DFT results

2H-CuAlO2 in P63/mmc, hexagonal, temperature: 300, grain: 20 / HSE06 / lattice thermal conductivity along the most conductive direction at 300 K from the Boltzmann transport equation with HSE06 79.46 W/mK / direction-averaged LTC in the isotopically pure limit at 300 K (phonon BTE at the HSE06 level) 61.92 W/mK / four-phonon scattering fraction for heat-carrying phonons at 300 K (BTE, HSE06) 6.9 % / phonon mean-free-path at a normalised accumulated thermal conductivity of 0.5 at 300 K (Peierls–Boltzmann equation, HSE06) 74.2 nm / κ_lat (a axis, 300 K, HSE06 BTE) 51.23 W/mK / lattice thermal conductivity along the b axis at 300 K from the Boltzmann transport equation with HSE06 51.23 W/mK; vs experimental value: CuAlO2 (delafossite, R-3m): thermal conductivity = 3.5 W/(m K) (298 K)
tetragonal BaCu2GeO4 in I41/acd, tetragonal, temperature: 300 / HSE06 / lattice thermal conductivity along the most conductive direction at 300 K from the Boltzmann transport equation with HSE06 2.05 W/mK / direction-averaged LTC in the isotopically pure limit at 300 K (phonon BTE at the HSE06 level) 1.40 W/mK / four-phonon scattering fraction for heat-carrying phonons at 300 K (BTE, HSE06) 12.2 % / phonon mean-free-path at a normalised accumulated thermal conductivity of 0.5 at 300 K (Peierls–Boltzmann equation, HSE06) 5.7 nm / κ_lat (a axis, 300 K, HSE06 BTE) 1.07 W/mK / lattice thermal conductivity along the b axis at 300 K from the Boltzmann transport equation with HSE06 1.07 W/mK
monoclinic Cu2Nb4O11 in Cc, monoclinic, temperature: 300 / HSE06 / lattice thermal conductivity along the most conductive direction at 300 K from the Boltzmann transport equation with HSE06 2.68 W/mK / direction-averaged LTC in the isotopically pure limit at 300 K (phonon BTE at the HSE06 level) 2.22 W/mK / four-phonon scattering fraction for heat-carrying phonons at 300 K (BTE, HSE06) 11.2 % / phonon mean-free-path at a normalised accumulated thermal conductivity of 0.5 at 300 K (Peierls–Boltzmann equation, HSE06) 7.0 nm / κ_lat (a axis, 300 K, HSE06 BTE) 1.81 W/mK / lattice thermal conductivity along the b axis at 300 K from the Boltzmann transport equation with HSE06 2.29 W/mK
rhombohedral BeGa2O4 in R-3, rhombohedral / HSE06 / lattice thermal conductivity along the most conductive direction at 300 K from the Boltzmann transport equation with HSE06 21.67 W/mK
monoclinic CsRb5BaSi8O20 in Pm, monoclinic, temperature: 300 / HSE06 / lattice thermal conductivity along the most conductive direction at 300 K from the Boltzmann transport equation with HSE06 0.53 W/mK / direction-averaged LTC in the isotopically pure limit at 300 K (phonon BTE at the HSE06 level) 0.47 W/mK / four-phonon scattering fraction for heat-carrying phonons at 300 K (BTE, HSE06) 22.0 % / phonon mean-free-path at a normalised accumulated thermal conductivity of 0.5 at 300 K (Peierls–Boltzmann equation, HSE06) 0.9 nm / κ_lat (a axis, 300 K, HSE06 BTE) 0.44 W/mK / lattice thermal conductivity along the b axis at 300 K from the Boltzmann transport equation with HSE06 0.53 W/mK
orthorhombic BeSiS3 in C2221, orthorhombic, temperature: 300 / HSE06 / lattice thermal conductivity along the most conductive direction at 300 K from the Boltzmann transport equation with HSE06 27.37 W/mK / direction-averaged LTC in the isotopically pure limit at 300 K (phonon BTE at the HSE06 level) 24.07 W/mK / four-phonon scattering fraction for heat-carrying phonons at 300 K (BTE, HSE06) 5.3 % / phonon mean-free-path at a normalised accumulated thermal conductivity of 0.5 at 300 K (Peierls–Boltzmann equation, HSE06) 98.3 nm / κ_lat (a axis, 300 K, HSE06 BTE) 26.39 W/mK / lattice thermal conductivity along the b axis at 300 K from the Boltzmann transport equation with HSE06 16.65 W/mK
YNb3O6 in R32, temperature: 300 / HSE06 / lattice thermal conductivity along the most conductive direction at 300 K from the Boltzmann transport equation with HSE06 42.96 W/mK / direction-averaged LTC in the isotopically pure limit at 300 K (phonon BTE at the HSE06 level) 34.38 W/mK / four-phonon scattering fraction for heat-carrying phonons at 300 K (BTE, HSE06) 2.4 % / phonon mean-free-path at a normalised accumulated thermal conductivity of 0.5 at 300 K (Peierls–Boltzmann equation, HSE06) 53.4 nm / κ_lat (a axis, 300 K, HSE06 BTE) 42.96 W/mK / lattice thermal conductivity along the b axis at 300 K from the Boltzmann transport equation with HSE06 42.96 W/mK
rhombohedral NiMnF6 in R-3, rhombohedral, temperature: 300 / HSE06 (remark: without scattering by spins) / lattice thermal conductivity along the most conductive direction at 300 K from the Boltzmann transport equation with HSE06 7.16 W/mK / direction-averaged LTC in the isotopically pure limit at 300 K (phonon BTE at the HSE06 level) 5.76 W/mK / κ_lat (a axis, 300 K, HSE06 BTE) 5.05 W/mK / lattice thermal conductivity along the b axis at 300 K from the Boltzmann transport equation with HSE06 5.05 W/mK / HSE06 lattice thermal conductivity κ_lat in the c direction at 300 K from the phonon Boltzmann equation 7.16 W/mK
ZrMo2O8 in C2/c, temperature: 300 / HSE06+D3 / lattice thermal conductivity along the most conductive direction at 300 K from the Boltzmann transport equation with HSE06 9.63 W/mK / direction-averaged LTC in the isotopically pure limit at 300 K (phonon BTE at the HSE06 level) 6.58 W/mK / four-phonon scattering fraction for heat-carrying phonons at 300 K (BTE, HSE06) 9.0 % / phonon mean-free-path at a normalised accumulated thermal conductivity of 0.5 at 300 K (Peierls–Boltzmann equation, HSE06) 43.8 nm / κ_lat (a axis, 300 K, HSE06 BTE) 2.79 W/mK / lattice thermal conductivity along the b axis at 300 K from the Boltzmann transport equation with HSE06 7.71 W/mK
SiB2O5 in P21, temperature: 300 / HSE06 / lattice thermal conductivity along the most conductive direction at 300 K from the Boltzmann transport equation with HSE06 28.88 W/mK / direction-averaged LTC in the isotopically pure limit at 300 K (phonon BTE at the HSE06 level) 20.87 W/mK / four-phonon scattering fraction for heat-carrying phonons at 300 K (BTE, HSE06) 9.3 % / phonon mean-free-path at a normalised accumulated thermal conductivity of 0.5 at 300 K (Peierls–Boltzmann equation, HSE06) 61.6 nm / κ_lat (a axis, 300 K, HSE06 BTE) 14.19 W/mK / lattice thermal conductivity along the b axis at 300 K from the Boltzmann transport equation with HSE06 18.58 W/mK
murdochite-type Mg6MnO8, temperature: 300 / HSE06 (remark: without scattering by spins) / lattice thermal conductivity along the most conductive direction at 300 K from the Boltzmann transport equation with HSE06 15.38 W/mK / direction-averaged LTC in the isotopically pure limit at 300 K (phonon BTE at the HSE06 level) 15.88 W/mK / κ_lat (a axis, 300 K, HSE06 BTE) 15.38 W/mK / lattice thermal conductivity along the b axis at 300 K from the Boltzmann transport equation with HSE06 15.38 W/mK / HSE06 lattice thermal conductivity κ_lat in the c direction at 300 K from the phonon Boltzmann equation 15.38 W/mK
orthorhombic LaWB4 in Pbam, orthorhombic, temperature: 300 / HSE06 / lattice thermal conductivity along the most conductive direction at 300 K from the Boltzmann transport equation with HSE06 54.18 W/mK / direction-averaged LTC in the isotopically pure limit at 300 K (phonon BTE at the HSE06 level) 38.05 W/mK / four-phonon scattering fraction for heat-carrying phonons at 300 K (BTE, HSE06) 1.9 % / phonon mean-free-path at a normalised accumulated thermal conductivity of 0.5 at 300 K (Peierls–Boltzmann equation, HSE06) 233.6 nm / κ_lat (a axis, 300 K, HSE06 BTE) 30.09 W/mK / lattice thermal conductivity along the b axis at 300 K from the Boltzmann transport equation with HSE06 25.25 W/mK
monoclinic Cu3PSe3S in Cm, monoclinic / HSE06 / lattice thermal conductivity along the most conductive direction at 300 K from the Boltzmann transport equation with HSE06 2.31 W/mK
KGeB3 in R-3m, temperature: 300 / HSE06 / lattice thermal conductivity along the most conductive direction at 300 K from the Boltzmann transport equation with HSE06 31.40 W/mK / direction-averaged LTC in the isotopically pure limit at 300 K (phonon BTE at the HSE06 level) 29.36 W/mK / four-phonon scattering fraction for heat-carrying phonons at 300 K (BTE, HSE06) 7.3 % / phonon mean-free-path at a normalised accumulated thermal conductivity of 0.5 at 300 K (Peierls–Boltzmann equation, HSE06) 132.2 nm / κ_lat (a axis, 300 K, HSE06 BTE) 31.40 W/mK / lattice thermal conductivity along the b axis at 300 K from the Boltzmann transport equation with HSE06 31.40 W/mK
columbite-type ZnV2O6, temperature: 300 / HSE06 / lattice thermal conductivity along the most conductive direction at 300 K from the Boltzmann transport equation with HSE06 3.10 W/mK / direction-averaged LTC in the isotopically pure limit at 300 K (phonon BTE at the HSE06 level) 2.17 W/mK / four-phonon scattering fraction for heat-carrying phonons at 300 K (BTE, HSE06) 12.4 % / phonon mean-free-path at a normalised accumulated thermal conductivity of 0.5 at 300 K (Peierls–Boltzmann equation, HSE06) 5.0 nm / κ_lat (a axis, 300 K, HSE06 BTE) 1.75 W/mK / lattice thermal conductivity along the b axis at 300 K from the Boltzmann transport equation with HSE06 1.59 W/mK
BeNH in P4/nmm, temperature: 300 / HSE06+D3 / lattice thermal conductivity along the most conductive direction at 300 K from the Boltzmann transport equation with HSE06 138.40 W/mK / direction-averaged LTC in the isotopically pure limit at 300 K (phonon BTE at the HSE06 level) 96.11 W/mK / four-phonon scattering fraction for heat-carrying phonons at 300 K (BTE, HSE06) 14.5 % / phonon mean-free-path at a normalised accumulated thermal conductivity of 0.5 at 300 K (Peierls–Boltzmann equation, HSE06) 92.9 nm / κ_lat (a axis, 300 K, HSE06 BTE) 138.40 W/mK / lattice thermal conductivity along the b axis at 300 K from the Boltzmann transport equation with HSE06 138.40 W/mK